Relaxed structures from a DFT study of Al on As's site in AlAs (F-43m)

They can include metastable forms and reference structures, such as a clean host or a free molecule. Learned potentials proposed many of the starting structures, and made any amorphous part.

A periodic cell (Al109As107, charge +3, net moment 1 μB), relaxed in HSE06:
216
Lattice="0 0 17.0359 0 17.0361 0 -17.0361 0 0" pbc="T T T"
Al -5.748 0.006 0.014
Al -8.528 2.848 0
Al -11.361 5.674 -0.001
Al -5.683 5.687 -0.002
Al -14.185 8.5 0.004
Al -2.836 8.495 0.003
Al -16.986 11.266 0.046
Al -11.338 11.343 0.002
Al -5.732 11.327 0
Al -14.094 14.18 -0.001
Al -0.521 14.706 0.485
As -15.629 1.41 1.425
As -9.939 1.427 1.422
As -4.279 1.445 1.372
As -12.783 4.255 1.421
As -7.105 4.268 1.412
As -1.421 4.283 1.419
As -15.611 7.094 1.422
As -9.938 7.086 1.42
As -4.264 7.098 1.423
As -12.754 9.915 1.413
As -7.117 9.921 1.435
As -1.418 9.91 1.432
As -15.539 12.732 1.405
As -9.937 12.771 1.424
As -12.753 15.622 1.428
As -7.135 15.619 1.422
As -4.302 12.738 1.485
Al -11.364 2.839 2.841
Al 0.001 2.876 2.819
Al -14.191 5.676 2.844
Al -8.525 5.675 2.848
Al -2.845 5.691 2.849
Al -5.688 8.504 2.846
Al -8.529 11.351 2.85
Al -11.34 14.191 2.849
Al -5.746 14.211 2.844
Al -14.188 17.025 2.831
Al -8.539 0.013 2.854
Al -5.707 2.871 2.852
Al -17.022 8.493 2.855
Al -11.343 8.499 2.851
Al -14.117 11.29 2.897
Al -2.83 11.301 2.86
Al -16.952 14.022 2.975
Al -3.137 0.301 3.139
As -15.627 15.618 4.247
As -12.788 1.413 4.252
As -7.097 1.42 4.26
As -1.377 1.445 4.285
As -15.617 4.256 4.259
As -9.943 4.253 4.259
As -4.259 4.262 4.262
As -12.775 7.092 4.263
As -7.104 7.092 4.264
As -1.42 7.096 4.267
As -15.615 9.928 4.268
As -9.939 9.932 4.268
As -4.271 9.923 4.268
As -1.454 12.724 4.303
As -12.763 12.782 4.273
As -7.108 12.77 4.271
As -9.939 15.617 4.268
As -4.278 15.571 4.284
Al -11.364 0.001 5.679
Al -5.707 0.012 5.712
Al -14.196 2.837 5.677
Al -8.525 2.844 5.684
Al -2.85 2.874 5.714
Al -17.033 5.68 5.683
Al -11.356 5.674 5.684
Al -5.686 5.681 5.688
Al -14.185 8.506 5.691
Al -8.518 8.513 5.688
Al -2.842 8.509 5.689
Al -17.021 11.324 5.717
Al -11.348 11.348 5.696
Al -5.683 11.351 5.687
Al -14.195 14.186 5.689
Al -8.527 14.196 5.689
Al -2.827 14.188 5.729
Al -17.034 17.012 5.712
As -15.617 1.417 7.095
As -9.944 1.419 7.093
As -4.259 1.422 7.103
As -12.78 4.254 7.095
As -7.103 4.259 7.099
As -1.413 4.273 7.114
As -15.615 7.094 7.102
As -9.939 7.095 7.1
As -4.263 7.098 7.103
As -12.776 9.934 7.104
As -7.098 9.936 7.103
As -1.425 9.923 7.111
As -15.615 12.773 7.104
As -9.935 12.775 7.108
As -4.265 12.77 7.106
As -12.783 15.616 7.094
As -7.106 15.609 7.109
As -1.42 15.615 7.121
Al -14.192 0.002 8.516
Al -8.528 0.007 8.517
Al -2.844 0.008 8.53
Al -17.032 2.841 8.519
Al -11.356 2.843 8.515
Al -5.687 2.849 8.52
Al -14.191 5.675 8.518
Al -8.52 5.681 8.521
Al -2.844 5.692 8.53
Al -17.032 8.511 8.524
Al -11.354 8.513 8.522
Al -5.681 8.517 8.524
Al -14.19 11.351 8.523
Al -8.515 11.353 8.524
Al -2.84 11.35 8.522
Al -17.027 14.19 8.527
Al -11.362 14.195 8.515
Al -5.681 14.195 8.524
As -12.777 1.421 9.933
As -7.106 1.425 9.931
As -1.421 1.427 9.936
As -15.616 4.259 9.936
As -9.94 4.26 9.935
As -4.264 4.265 9.936
As -12.776 7.096 9.937
As -7.099 7.1 9.939
As -1.421 7.113 9.949
As -15.615 9.935 9.939
As -9.935 9.936 9.939
As -4.258 9.942 9.944
As -12.774 12.774 9.937
As -7.094 12.778 9.943
As -1.42 12.774 9.935
As -15.611 15.617 9.934
As -9.943 15.617 9.93
As -4.263 15.619 9.937
Al -17.023 0.013 11.334
Al -11.35 0.009 11.345
Al -5.69 0.007 11.342
Al -14.186 2.848 11.349
Al -2.842 2.85 11.346
Al -17.032 5.687 11.347
Al -17.031 11.36 11.342
Al -14.188 14.2 11.342
Al -8.529 14.194 11.344
Al -2.837 14.199 11.334
Al -8.52 2.847 11.354
Al -11.354 5.681 11.354
Al -5.682 5.684 11.357
Al -14.192 8.514 11.353
Al -8.518 8.516 11.356
Al -2.845 8.528 11.367
Al -11.353 11.353 11.353
Al -5.683 11.352 11.357
As -15.619 1.424 12.773
As -9.941 1.426 12.773
As -4.274 1.43 12.759
As -12.777 4.263 12.775
As -7.1 4.264 12.775
As -1.427 4.277 12.757
As -15.615 7.099 12.773
As -9.935 7.098 12.775
As -4.259 7.106 12.78
As -12.771 9.931 12.771
As -7.096 9.94 12.779
As -1.401 9.958 12.798
As -15.599 12.764 12.767
As -9.934 12.774 12.771
As -4.258 12.804 12.782
As -12.765 15.608 12.766
As -7.12 15.632 12.758
As -1.419 15.627 12.752
Al -2.834 0.022 14.136
Al -14.129 0.055 14.145
Al -16.993 14.236 14.11
Al -8.53 0.009 14.191
Al -5.684 2.848 14.189
Al -17.022 2.886 14.158
Al -11.351 2.853 14.189
Al -14.19 5.684 14.19
Al -8.517 5.684 14.193
Al -2.841 5.684 14.189
Al -17.031 8.502 14.199
Al -11.353 8.513 14.193
Al -5.683 8.518 14.191
Al -14.178 11.346 14.187
Al -2.904 11.318 14.158
Al -8.524 11.35 14.19
Al -11.339 14.197 14.185
Al -5.735 14.197 14.163
As -12.766 1.43 15.627
As -7.109 1.432 15.609
As -1.465 1.48 15.551
As -15.616 4.266 15.613
As -9.937 4.266 15.615
As -4.269 4.27 15.608
As -12.773 7.096 15.613
As -7.096 7.104 15.617
As -1.42 7.095 15.613
As -15.598 9.923 15.603
As -9.933 9.931 15.613
As -4.258 9.942 15.644
As -12.748 12.756 15.597
As -7.106 12.779 15.618
As -15.562 15.591 15.602
As -9.938 15.619 15.611
As -4.309 15.685 15.57
As -1.327 12.84 15.685
Al -3.215 13.949 16.78
Al -16.971 0.166 16.86
Al -11.34 0.006 17.033
Al -14.197 2.852 17.028
Al -2.832 2.896 17.028
Al -17.027 5.689 17.03
Al -8.527 8.506 17.034
Al -8.541 14.19 17.03

A periodic cell (Al109As107, charge +4), relaxed in HSE06:
216
Lattice="0 0 17.0359 0 17.0361 0 -17.0361 0 0" pbc="T T T"
Al -8.549 2.849 0
Al -5.689 5.709 0
Al -14.191 8.515 -0.001
Al -0.001 11.303 0.012
Al -11.354 11.352 -0.001
Al -14.142 14.198 0.012
Al -2.608 16.804 0.232
As -9.946 1.425 1.421
As -4.279 1.44 1.369
As -12.775 4.263 1.427
As -7.108 4.268 1.399
As -1.408 4.297 1.431
As -15.609 7.101 1.423
As -9.936 7.097 1.418
As -4.265 7.107 1.421
As -12.764 9.924 1.413
As -7.103 9.935 1.427
As -1.418 9.91 1.422
As -15.586 12.747 1.383
As -9.941 12.769 1.423
As -12.749 15.614 1.422
As -7.136 15.605 1.431
As -15.603 1.437 1.466
As -4.276 12.764 1.466
Al -8.553 0.007 2.847
Al -11.357 2.847 2.846
Al -17.031 2.89 2.845
Al -14.189 5.687 2.843
Al -2.846 5.714 2.847
Al -11.349 8.51 2.848
Al -5.686 8.518 2.846
Al -8.526 11.35 2.843
Al -2.828 11.303 2.838
Al -5.729 14.191 2.845
Al -14.142 17.024 2.838
Al -5.776 2.936 2.934
Al -8.528 5.688 2.851
Al -17.024 8.504 2.852
Al -14.158 11.318 2.858
Al -11.344 14.185 2.852
Al -3.008 0.169 3.058
Al -16.72 13.88 3.156
As -12.774 1.424 4.264
As -7.107 1.401 4.266
As -1.374 1.436 4.271
As -15.609 4.268 4.266
As -9.938 4.259 4.261
As -4.241 4.268 4.266
As -12.774 7.097 4.262
As -7.098 7.098 4.261
As -1.417 7.101 4.267
As -15.612 9.932 4.263
As -9.936 9.934 4.262
As -4.263 9.935 4.264
As -1.457 12.747 4.289
As -12.771 12.773 4.263
As -7.108 12.77 4.266
As -9.941 15.614 4.267
As -4.275 15.571 4.272
As -15.586 15.653 4.289
Al -11.354 0.001 5.684
Al -5.692 0.008 5.71
Al -14.192 2.844 5.684
Al -8.529 2.85 5.692
Al -2.847 2.853 5.709
Al -17.032 5.686 5.686
Al -11.356 5.681 5.685
Al -5.69 5.69 5.692
Al -14.187 8.511 5.689
Al -8.52 8.517 5.685
Al -2.841 8.515 5.684
Al -17.018 11.318 5.718
Al -11.35 11.347 5.689
Al -5.683 11.352 5.684
Al -14.158 14.178 5.718
Al -8.526 14.193 5.686
Al -2.828 14.198 5.733
Al -0.001 17.025 5.733
As -15.611 1.424 7.101
As -9.939 1.419 7.099
As -4.258 1.419 7.102
As -12.777 4.259 7.099
As -7.1 4.26 7.099
As -1.413 4.263 7.1
As -15.614 7.097 7.102
As -9.938 7.098 7.099
As -4.259 7.1 7.099
As -12.774 9.934 7.102
As -7.098 9.937 7.099
As -1.426 9.924 7.112
As -15.612 12.773 7.104
As -9.936 12.774 7.102
As -4.263 12.772 7.101
As -12.764 15.623 7.112
As -7.102 15.609 7.1
As -1.418 15.614 7.126
Al -14.191 0.001 8.521
Al -8.523 0.002 8.517
Al -2.845 0.006 8.528
Al -17.03 2.847 8.518
Al -11.357 2.844 8.518
Al -5.687 2.847 8.519
Al -14.191 5.681 8.519
Al -8.522 5.683 8.52
Al -2.842 5.684 8.517
Al -17.028 8.51 8.526
Al -11.355 8.515 8.521
Al -5.684 8.518 8.518
Al -14.187 11.347 8.525
Al -8.52 11.351 8.519
Al -2.841 11.352 8.521
Al -17.024 14.185 8.532
Al -11.349 14.189 8.526
Al -5.686 14.19 8.518
As -12.776 1.419 9.936
As -7.105 1.425 9.931
As -1.419 1.425 9.929
As -15.615 4.259 9.938
As -9.941 4.261 9.935
As -4.264 4.266 9.931
As -12.776 7.098 9.938
As -7.101 7.101 9.935
As -1.422 7.096 9.94
As -15.614 9.934 9.939
As -9.938 9.937 9.938
As -4.259 9.937 9.936
As -12.774 12.774 9.939
As -7.098 12.775 9.938
As -1.417 12.769 9.935
As -15.608 15.614 9.935
As -9.936 15.618 9.94
As -4.265 15.616 9.929
Al -17.029 0.007 11.322
Al -5.689 0 11.327
Al -8.526 2.845 11.35
Al -2.84 2.849 11.327
Al -14.184 2.85 11.346
Al -17.025 5.688 11.348
Al -5.684 5.686 11.35
Al -17.032 11.35 11.35
Al -5.69 11.344 11.346
Al -14.189 14.193 11.35
Al -8.528 14.185 11.348
Al -2.846 14.189 11.322
Al -11.358 0.002 11.352
Al -11.356 5.683 11.353
Al -14.191 8.517 11.355
Al -8.522 8.517 11.353
Al -2.842 8.519 11.352
Al -11.356 11.351 11.355
As -4.286 1.447 12.748
As -1.408 15.605 12.739
As -15.61 1.401 12.768
As -9.944 1.425 12.77
As -12.777 4.26 12.776
As -7.109 4.27 12.766
As -1.441 4.268 12.768
As -15.615 7.098 12.777
As -9.941 7.101 12.775
As -4.264 7.105 12.77
As -12.777 9.937 12.777
As -7.1 9.938 12.776
As -1.413 9.936 12.773
As -15.609 12.77 12.768
As -9.938 12.775 12.777
As -4.24 12.771 12.769
As -12.775 15.609 12.773
As -7.108 15.637 12.768
Al -2.846 0.006 14.053
Al -16.941 2.936 14.1
Al -5.776 14.102 14.1
Al -17.031 14.191 14.146
Al -14.165 0.008 14.183
Al -8.549 0 14.187
Al -11.356 2.847 14.189
Al -5.7 2.86 14.176
Al -14.184 5.69 14.186
Al -8.526 5.686 14.191
Al -2.84 5.709 14.187
Al -17.03 8.518 14.189
Al -11.357 8.518 14.192
Al -5.687 8.517 14.189
Al -8.529 11.344 14.186
Al -2.847 11.327 14.183
Al -14.192 11.352 14.192
Al -11.357 14.19 14.189
As -12.773 1.419 15.617
As -7.128 1.447 15.589
As -1.471 1.439 15.597
As -15.61 4.268 15.635
As -9.944 4.266 15.611
As -4.286 4.288 15.589
As -12.776 7.1 15.617
As -7.105 7.105 15.611
As -1.419 7.107 15.611
As -15.611 9.935 15.612
As -9.939 9.937 15.617
As -4.258 9.934 15.617
As -12.774 12.772 15.612
As -7.107 12.771 15.635
As -1.374 12.765 15.6
As -15.603 15.57 15.6
As -9.946 15.616 15.611
As -4.279 15.668 15.596
Al -16.814 0.172 16.864
Al -3.009 13.977 16.867
Al -11.347 0.006 17.03
Al -5.822 0.007 17.029
Al -14.165 2.853 17.028
Al -2.847 2.983 17.03
Al -17.029 5.714 17.029
Al -11.358 5.684 17.034
Al -8.523 8.519 17.034
Al -2.845 8.508 17.03
Al -5.692 11.326 17.028
Al -8.553 14.189 17.029

A periodic cell (Al109As107, charge +4), relaxed in HSE06:
216
Lattice="0 0 17.0359 0 17.0361 0 -17.0361 0 0" pbc="T T T"
Al -5.737 0 0.013
Al -8.524 2.846 0
Al -2.841 2.895 0.013
Al -11.356 5.679 -0.001
Al -5.687 5.683 0
Al -14.19 8.489 0.001
Al -8.521 8.514 -0.001
Al -11.33 11.349 0.001
Al -0.234 14.43 0.233
As -9.938 1.429 1.424
As -4.293 1.451 1.384
As -12.776 4.263 1.428
As -7.115 4.274 1.415
As -1.425 4.288 1.423
As -15.614 7.091 1.422
As -9.943 7.102 1.419
As -4.27 7.097 1.424
As -12.771 9.93 1.4
As -7.104 9.935 1.428
As -1.435 9.902 1.433
As -15.6 12.759 1.37
As -9.933 12.773 1.422
As -12.743 15.63 1.433
As -7.13 15.62 1.423
As -15.603 1.434 1.467
As -4.276 12.762 1.467
Al -14.15 0.007 2.846
Al -11.353 2.848 2.845
Al -0.015 2.895 2.839
Al -14.193 5.68 2.847
Al -8.529 5.688 2.849
Al -17.033 8.485 2.848
Al -5.689 8.512 2.845
Al -2.848 11.309 2.846
Al -8.521 11.352 2.847
Al -11.326 14.192 2.848
Al -5.737 14.21 2.839
Al -8.535 0.014 2.853
Al -5.721 2.88 2.859
Al -2.855 5.694 2.853
Al -11.351 8.51 2.852
Al -14.103 11.262 2.936
Al -16.871 14.03 3.059
Al -3.159 0.318 3.158
As -12.771 1.428 4.268
As -7.107 1.425 4.265
As -1.386 1.452 4.291
As -15.615 4.263 4.265
As -9.942 4.264 4.263
As -4.267 4.266 4.265
As -12.78 7.1 4.262
As -7.105 7.101 4.263
As -1.426 7.097 4.268
As -15.638 9.931 4.267
As -9.941 9.939 4.262
As -4.27 9.93 4.268
As -12.772 12.797 4.267
As -7.104 12.774 4.265
As -1.469 12.763 4.273
As -9.938 15.621 4.268
As -4.293 15.581 4.291
As -15.603 15.664 4.273
Al -11.353 0.005 5.687
Al -5.721 0.02 5.719
Al -0.015 0 5.734
Al -14.195 2.846 5.685
Al -8.528 2.851 5.69
Al -2.861 2.88 5.719
Al -11.359 5.681 5.686
Al -5.692 5.687 5.69
Al -0.002 5.683 5.685
Al -14.189 8.508 5.693
Al -8.522 8.517 5.686
Al -2.847 8.512 5.687
Al -17.032 11.346 5.711
Al -11.35 11.348 5.693
Al -5.687 11.354 5.685
Al -14.187 14.191 5.711
Al -8.525 14.197 5.685
Al -2.841 14.21 5.734
As -15.615 1.426 7.102
As -9.942 1.424 7.103
As -4.267 1.425 7.105
As -12.781 4.261 7.1
As -7.105 4.264 7.103
As -1.417 4.274 7.113
As -15.62 7.098 7.1
As -9.941 7.1 7.1
As -4.265 7.101 7.103
As -12.779 9.938 7.1
As -7.102 9.94 7.1
As -1.43 9.935 7.102
As -15.62 12.779 7.104
As -9.939 12.779 7.1
As -4.267 12.774 7.102
As -12.776 15.625 7.102
As -7.115 15.612 7.113
As -1.425 15.62 7.127
Al -14.193 0.008 8.519
Al -8.529 0.01 8.527
Al -2.855 0.014 8.533
Al -11.359 2.847 8.521
Al -0.002 2.846 8.522
Al -5.692 2.851 8.526
Al -14.195 5.68 8.519
Al -8.524 5.683 8.522
Al -2.851 5.688 8.528
Al -11.356 8.515 8.521
Al -5.688 8.518 8.521
Al -0.001 8.514 8.518
Al -14.192 11.351 8.521
Al -8.521 11.354 8.519
Al -2.849 11.352 8.519
Al -17.033 14.192 8.529
Al -11.356 14.196 8.518
Al -5.687 14.197 8.522
As -12.78 1.423 9.939
As -7.105 1.424 9.94
As -1.426 1.429 9.936
As -15.62 4.261 9.937
As -9.941 4.261 9.939
As -4.265 4.264 9.94
As -12.778 7.097 9.936
As -7.103 7.1 9.939
As -1.421 7.102 9.941
As -15.615 9.932 9.932
As -9.938 9.937 9.936
As -4.264 9.939 9.939
As -12.773 12.774 9.932
As -7.102 12.779 9.937
As -1.424 12.773 9.93
As -15.614 15.619 9.931
As -9.943 15.616 9.941
As -4.27 15.621 9.936
Al -17.033 0.009 11.324
Al -11.351 0.013 11.349
Al -14.189 2.854 11.348
Al -2.854 8.51 11.349
Al -5.695 11.348 11.348
Al -0.003 11.349 11.328
Al -14.19 14.198 11.328
Al -2.85 14.192 11.324
Al -5.689 0.005 11.351
Al -8.522 2.847 11.357
Al -2.846 2.848 11.351
Al -11.356 5.682 11.354
Al -5.688 5.681 11.357
Al -0.001 5.679 11.354
Al -14.194 8.512 11.351
Al -8.523 8.515 11.354
Al -11.353 11.353 11.351
Al -8.521 14.196 11.353
As -15.592 12.751 12.749
As -1.435 15.63 12.741
As -15.638 1.428 12.77
As -9.941 1.423 12.778
As -4.27 1.428 12.769
As -12.779 4.261 12.777
As -7.102 4.261 12.779
As -1.43 4.262 12.774
As -15.615 7.093 12.771
As -9.938 7.097 12.776
As -4.264 7.1 12.778
As -12.77 9.928 12.768
As -7.102 9.938 12.777
As -1.402 9.93 12.769
As -9.935 12.774 12.771
As -4.269 12.797 12.77
As -12.771 15.597 12.769
As -7.104 15.625 12.774
Al -2.848 0.007 14.148
Al -14.103 0.097 14.101
Al -2.938 11.262 14.101
Al -17.032 14.192 14.054
Al -8.521 0.008 14.191
Al -5.687 2.846 14.193
Al -17.032 2.872 14.185
Al -11.35 2.854 14.187
Al -14.192 5.682 14.19
Al -8.521 5.68 14.193
Al -2.849 5.68 14.191
Al -11.353 8.512 14.192
Al -5.695 8.508 14.187
Al -0.003 8.489 14.188
Al -14.179 11.338 14.177
Al -8.523 11.351 14.19
Al -11.33 14.198 14.188
Al -5.713 14.19 14.184
As -12.772 1.428 15.636
As -7.104 1.426 15.613
As -1.469 1.433 15.602
As -15.62 4.265 15.618
As -9.939 4.261 15.618
As -4.267 4.263 15.613
As -12.773 7.093 15.613
As -7.102 7.098 15.618
As -1.424 7.091 15.612
As -15.592 9.91 15.59
As -9.935 9.932 15.613
As -4.269 9.931 15.636
As -12.751 12.751 15.59
As -7.106 12.779 15.618
As -1.371 12.759 15.598
As -15.599 15.567 15.597
As -9.933 15.619 15.612
As -4.275 15.664 15.601
Al -16.87 0.22 16.869
Al -3.064 14.027 16.866
Al -11.326 0.009 17.031
Al -14.187 2.872 17.03
Al -17.034 5.69 17.031
Al -2.85 8.485 17.031
Al -17.032 11.215 17.031
Al -5.713 11.345 17.029
Al -14.057 14.191 17.03
Al -8.532 14.192 17.031

A periodic cell (Al109As107, charge +1, net moment 3 μB), relaxed in HSE06:
216
Lattice="0 0 17.0359 0 17.0361 0 -17.0361 0 0" pbc="T T T"
Al -5.702 -0.001 0.001
Al -8.522 2.842 -0.001
Al -2.839 2.863 0.001
Al -5.682 5.683 -0.001
Al -14.194 8.514 -0.001
Al -0.001 11.334 0.001
Al -11.354 11.354 -0.001
Al -14.173 14.198 0.001
As -15.591 1.445 1.439
As -9.938 1.422 1.42
As -4.285 1.446 1.401
As -12.768 4.268 1.424
As -7.108 4.268 1.416
As -1.42 4.27 1.42
As -15.614 7.098 1.42
As -9.938 7.098 1.42
As -4.262 7.098 1.42
As -12.768 9.928 1.416
As -7.108 9.929 1.424
As -1.42 9.926 1.42
As -15.59 12.751 1.401
As -9.938 12.774 1.42
As -4.285 12.751 1.439
As -12.766 15.616 1.42
As -7.11 15.616 1.42
Al -1.421 15.616 1.42
Al -14.173 -0.001 2.838
Al -8.525 0.003 2.843
Al -11.354 2.842 2.841
Al -5.701 2.861 2.848
Al -0.001 2.863 2.838
Al -14.194 5.682 2.841
Al -8.523 5.683 2.843
Al -2.843 5.686 2.843
Al -17.033 8.511 2.843
Al -11.353 8.513 2.843
Al -5.682 8.514 2.841
Al -14.175 11.336 2.848
Al -2.838 11.334 2.838
Al -8.522 11.354 2.841
Al -11.351 14.193 2.843
Al -5.703 14.198 2.838
Al -2.961 0.122 2.961
Al -16.914 14.075 2.961
As -12.773 1.423 4.263
As -7.102 1.421 4.26
As -1.401 1.446 4.285
As -15.613 4.263 4.263
As -9.938 4.26 4.261
As -4.26 4.263 4.26
As -12.776 7.098 4.261
As -7.1 7.098 4.261
As -1.42 7.098 4.262
As -15.615 9.934 4.26
As -9.938 9.936 4.261
As -4.262 9.933 4.262
As -12.774 12.776 4.26
As -7.103 12.774 4.262
As -1.439 12.751 4.285
As -15.59 15.635 4.285
As -9.938 15.616 4.262
As -4.285 15.597 4.285
Al -11.354 0.001 5.682
Al -5.7 0.009 5.7
Al -0.001 -0.001 5.702
Al -14.195 2.841 5.681
Al -8.521 2.843 5.683
Al -2.848 2.861 5.7
Al -11.357 5.679 5.681
Al -5.683 5.682 5.683
Al 0.001 5.683 5.682
Al -14.193 8.515 5.683
Al -8.519 8.517 5.681
Al -2.841 8.514 5.682
Al -17.028 11.336 5.7
Al -11.354 11.353 5.683
Al -5.681 11.355 5.681
Al -14.175 14.188 5.7
Al -8.522 14.195 5.682
Al -2.838 14.198 5.702
As -15.613 1.423 7.103
As -9.938 1.421 7.1
As -4.26 1.421 7.102
As -12.777 4.259 7.099
As -7.1 4.26 7.099
As -1.416 4.268 7.108
As -15.615 7.098 7.1
As -9.938 7.098 7.099
As -4.261 7.098 7.1
As -12.776 9.937 7.099
As -7.099 9.937 7.099
As -1.424 9.929 7.107
As -15.615 12.776 7.102
As -9.938 12.775 7.1
As -4.262 12.774 7.103
As -12.768 15.62 7.108
As -7.107 15.612 7.107
As -1.42 15.616 7.11
Al -14.194 0.001 8.522
Al -8.523 0.003 8.522
Al -2.843 0.003 8.525
Al -11.357 2.842 8.519
Al -5.683 2.843 8.521
Al 0.001 2.842 8.522
Al -14.194 5.679 8.519
Al -8.519 5.68 8.519
Al -2.843 5.683 8.523
Al -17.033 8.513 8.522
Al -11.356 8.517 8.519
Al -5.681 8.517 8.519
Al -14.193 11.353 8.521
Al -8.519 11.355 8.519
Al -2.841 11.354 8.522
Al -17.033 14.193 8.525
Al -11.353 14.193 8.523
Al -5.682 14.195 8.522
As -12.776 1.421 9.938
As -7.1 1.421 9.938
As -1.42 1.422 9.938
As -15.615 4.26 9.938
As -9.938 4.26 9.938
As -4.261 4.26 9.938
As -12.776 7.098 9.938
As -7.099 7.098 9.938
As -1.42 7.098 9.938
As -15.615 9.936 9.938
As -9.938 9.937 9.938
As -4.261 9.936 9.938
As -12.776 12.775 9.938
As -7.1 12.775 9.938
As -1.42 12.774 9.938
As -15.614 15.616 9.938
As -9.938 15.616 9.938
As -4.262 15.616 9.938
Al -17.033 0.003 11.351
Al -11.353 0.003 11.353
Al -5.682 0.001 11.353
Al -14.193 2.843 11.355
Al -8.519 2.842 11.357
Al -2.841 2.842 11.353
Al -17.033 5.683 11.353
Al -11.357 5.68 11.356
Al -5.681 5.679 11.357
Al -14.194 8.517 11.357
Al -8.519 8.517 11.356
Al -2.843 8.513 11.353
Al -11.357 11.355 11.357
Al -5.683 11.353 11.354
Al 0.001 11.354 11.353
Al -14.194 14.195 11.353
Al -8.523 14.193 11.353
Al -2.843 14.193 11.35
As -15.616 1.421 12.774
As -9.938 1.421 12.776
As -4.263 1.423 12.772
As -12.776 4.26 12.776
As -7.099 4.259 12.777
As -1.424 4.268 12.768
As -15.615 7.098 12.775
As -9.938 7.098 12.776
As -4.261 7.098 12.775
As -12.777 9.937 12.777
As -7.099 9.937 12.776
As -1.416 9.928 12.768
As -15.613 12.773 12.773
As -9.938 12.775 12.775
As -4.26 12.776 12.773
As -12.768 15.612 12.768
As -7.108 15.62 12.768
As -1.42 15.616 12.766
Al -14.176 0.008 14.175
Al -8.522 0.001 14.194
Al -2.839 -0.001 14.173
Al -11.355 2.843 14.193
Al -5.681 2.841 14.195
Al -17.028 2.861 14.175
Al -14.193 5.681 14.193
Al -8.519 5.679 14.194
Al -2.841 5.682 14.194
Al -11.357 8.517 14.194
Al -5.683 8.515 14.193
Al 0.001 8.514 14.194
Al -2.848 11.336 14.175
Al -14.195 11.355 14.195
Al -8.521 11.353 14.193
Al -11.354 14.195 14.194
Al -5.701 14.188 14.175
Al -0.001 14.198 14.173
As -12.774 1.421 15.615
As -7.103 1.423 15.613
As -1.439 1.445 15.591
As -15.616 4.262 15.615
As -9.938 4.26 15.614
As -4.263 4.263 15.613
As -12.776 7.098 15.614
As -7.1 7.098 15.614
As -1.42 7.098 15.614
As -15.613 9.933 15.613
As -9.938 9.936 15.614
As -4.26 9.934 15.615
As -12.773 12.773 15.613
As -7.102 12.776 15.615
As -1.401 12.751 15.59
As -15.591 15.597 15.591
As -9.938 15.616 15.614
As -4.285 15.635 15.59
Al -16.916 0.12 16.916
Al -2.961 14.075 16.914
Al -11.351 0.003 17.033
Al -14.176 2.861 17.028
Al -17.033 5.685 17.033
Al -11.353 5.683 17.033
Al -8.523 8.513 17.033
Al -2.843 8.511 17.033
Al -5.7 11.336 17.027
Al -8.525 14.193 17.033
